With rVV10, we obtain for Te4AsP3Se2 (Cm) a volume of 26.9 Å³ per atom.